DFT results

- w-AlN, Pb substituting for Al (Pb_{Al}), q = +1: PBEsol (partly with r2SCAN force constants) + T-matrix (remark: not checked against measurements; the defect's scattering is probably a little low; a charged defect's resonance can depend on the cell's size; from a small supercell, whose images affect the defect strongly) lowest resonance frequency in phonon scattering from the phase shifts, including broad resonances 2.9 THz
- HF attack with H3O⁺ on the Ge-Ge bond of Ge(OH)3-GeH3 in aqueous solution (germanium cluster model), 3 more waters included explicitly, 1 mol dm⁻³ etchant with its components already associated, proceeds associatively: r2SCAN-D4/SMD//B3LYP-D4 (remark: this method missed its lab check; ωB97M-V's barriers for Ge and SiGe are far above those from measured etch rates) ΔG‡(25 °C, largest rise from reactants or any earlier minimum) 170.8 kJ mol⁻¹, log10 of the Eyring rate constant per bond (s⁻¹) at 25 °C and 1 M preassociated etchant -17.1
- CO2 on the 2×1 Si(100) surface, each dimer half NH2- and half H-terminated, with the NH2 ends all on one side of the row, molecular adsorption, coverage 0.85 nm⁻²: r2SCAN+rVV10 (remark: at best metastable, as a reacted form is lower in r2SCAN+rVV10) distortion energy of the surface on adsorption 0.02 eV, adsorbate distortion energy 0.01 eV, adsorbate-surface interaction energy E_int at the adsorbed geometry -0.29 eV, E_ads,nl (nonlocal dispersion part of the adsorption energy) -0.11 eV, ZPE change on adsorption 0.02 eV, harmonic wavenumber of the highest-frequency adsorbate mode 2402 1/cm
- O interstitial in amorphous In-Zn-O (In:Zn = 5:1), mean over 3 sites with 3 In + 1 Zn around the defect's anion: HSE06 (remark: a learned potential made the glass; not checked against measurements; it may sooner change its charge at most sites; a lower hop is often missed) lowest single-hop barrier (charge -2, the spare oxide ion moves on) 0.75 eV